{"formula": "cubic SrPbFeTaO6", "sg": "F-43m", "xc": "DFT-PBEsol", "remark": "not the ground state", "net magnetization [μB per atom]": 0.49}